Calculations on YSc2In3N6 in C2/m (-0.8% uniaxial strain along [010]) with DFT (PBEsol) yield a computed E_g of 0.28 eV.